Calculated properties

crystal; symmetry; system; method; computed smallest direct gap [eV]
BiSbS3; -; sheet, +2.4% biaxial strain in its plane; GLLB-SC; 1.901
ordered Ge0.25Sn0.75O; P4mm; same cell size and shape as CdSn3O4; HSE06@PBE; 2.135